Within HSE06 hybrid DFT, Al_Hg in monoclinic MgCdHgTe₃ (magnesium cadmium mercury telluride) (space group Cm) (substitution level 1/6) (remark: doubtful: it includes the strain energy of another functional's geometry) is found to have a substitution energy of 0.5 eV.